Compound & Space group & Method & Result \\
\hline
Sr$_3$CoTi$_2$O$_9$ & P$\bar{3}$m1, No. 164 & r2SCAN+U shifted to the HSE06 gap & theoretical energy difference ΔE (absorption onset minus band gap) 0.45 eV; photon energy at which the direct absorption coefficient reaches 10 μm⁻¹ 2.81 eV; α$_{dir}$(589 nm) 0.00 per μm; photovoltaic efficiency limit of a 0.5 μm film from direct optical transitions 10.3 % \\
LaRh$_2$SnSb & P4/nmm, No. 129 & r²SCAN & Fermi-level density of states g(E$_F$) in the presence of SOC 0.54 per eV per atom \\
Tl$_3$Pu$_2$TiS$_6$ & C2/m, No. 12 & r²SCAN & Pu-site μ$_{spin}$ magnitude (incl. SOC) 4.54 μ_B; Ti-site μ$_{spin}$ magnitude (incl. SOC) 0.80 μ_B; total spin mag. moment incl. SO coupling 10.68 μB per formula unit \\
Ni$_6$Pt$_5$Cu & Immm, No. 71 & r²SCAN & resistivity × MFP, worst axis 9.41 ×10⁻¹⁶ Ω m²; spin polarization of the current 48 % \\
Ta$_8$Nb$_3$ & C2/m, No. 12 & r²SCAN & Re ε$_r$ at 633 nm wavelength -3.6; imaginary part of the dielectric constant at a wavelength of 633 nm 8.0 \\
Y$_5$GeAs$_4$ & I4/m, No. 87 & r²SCAN & Re ε$_r$ at 633 nm wavelength 3.9; imaginary part of the dielectric constant at a wavelength of 633 nm 8.0 \\
Ca$_2$LaNbO$_6$ & Pc, No. 7 & r²SCAN & number of 2p electrons per oxygen atom in filled states 5.0; DOS-weighted average of E − E$_{VBM}$ over occupied O 2p states -1.59 eV \\
SrLaCuSe$_3$ & Pnma, No. 62 & HSE & theoretical minimum direct energy gap 1.14 eV; theoretical E$_{gap}$ with SO coupling 1.03 eV \\